crystal, space group, method, remark, ΔH_mix relative to Ba2ScAsO6 (Fm-3m) and Ba2ScAsS6 (Fm-3m) [meV atom⁻¹]
Ba2ScAsS3O3, Fmm2, vdW-DF2, doubtful: the cell and its end members may not have kept one structure, 186.6